DFT results

compound & system & functional & remark & E_th (thermochemical, 0 K) [eV] \\
\hline
reaction Pd(CO)2(g) + e⁻ → Pd(CO)⁺(g) + CO(g) + 2e⁻ & - & PBE0-D3(BJ)//ωB97X-D3(BJ) & not checked against measurements & 10.02 \\
H-loss channel forming AlH(NCO)⁻ in DEA to gaseous AlH2(NCO) & - & B2GP-PLYP-D3(BJ)//ωB97X-D3(BJ) & not checked against measurements & 1.99 \\
gas-phase dissociative electron attachment e⁻ + Rh(NH2)(chd) → Rh(NH2)⁻ + chd & chd: 1,3-cyclohexadiene & r²SCAN-D4//ωB97X-D3(BJ) & not checked against measurements & 2.40 \\
gas-phase ion-pair formation e⁻ + Rh(thd) → Rh⁺ + thd⁻ + e⁻ & thd: 2,2,6,6-tetramethyl-3,5-heptanedionato & r²SCAN-D4//ωB97X-D3(BJ) & not checked against measurements; a ground state's spin is unsure; an atom's spin-orbit lowering may be too small & 8.37 \\